Simulation summary

With DFT (HSE06), we obtain for AgMnF3 (I4/mcm) (start: HSE06) an energy gap Eg of the HSE06 starting point for one-shot GW of 2.43 eV.

Calculations on LiFe3O4 (P-1) (start: HSE06) with DFT (HSE06) yield an energy gap Eg of the HSE06 starting point for one-shot GW of 0.99 eV.

Calculations on manganic fluoride (C2/c) (start: HSE06) with DFT (HSE06) yield an energy gap Eg of the HSE06 starting point for one-shot GW of 2.38 eV.